Simulation summary

Task: estimate the G0W0 from r2SCAN + r2SCAN relaxation energies result for interstitial P in rhombohedral YOF (R-3m) (remark: a lower state may be missing; the host's gap may be too narrow; not converged with the cell's size; not checked against measurements).
Answer: ε(+1/-1) − Ev 4.51 eV and ε(-1/-3) − Ev 5.24 eV

Task: estimate the DFT-HSE06 result for W-substitutional Ir in freestanding ML 2H-WS2 (remark: such values missed their lab check).
Answer: ε(0/-1) − Ev 1.61 eV, Ec − ε(0/-1) 0.75 eV and absolute (0/-1) transition level (vacuum level = 0) -4.50 eV

Task: estimate the r2SCAN+rVV10 result for F adsorbed on free-standing monolayer 1T-ZrS2 (remark: depends on the cell's size; the carrier is lower when delocalised; the same atoms are lower as another defect; such values missed their lab check).
Answer: ε(+2/+1) − Ev -0.77 eV, Ec − ε(+2/+1) 2.31 eV and absolute (+2/+1) transition level (vacuum level = 0) -7.57 eV

Q: What does DFT-r2SCAN give for an oxygen–gallium divacancy (v(O)–v(Ga)) in InGaZnO4 (#10) (cation-ordered structure, O site coordinated by 2 Ga + 2 Zn (mean distance 1.99 Å), total magnetic moment 1 μB for q = 0 and 0 μB for q = -1) (remark: this method missed its lab check)?
A: The ε(0/-1) − Ev is 0.53 eV and the Ec − ε(0/-1) is 1.26 eV.